Simulation summary

| Formula | Space group | Theory | Result |
|---|---|---|---|
| Y5N | R-3m | PET-OMAD-S (machine-learned potential) | lowest optical phonon frequency at Γ (imaginary shown as negative) 35.55 cm⁻¹ |
| Sc2InTe | P63/mmc | PBEsol | B0 65 GPa |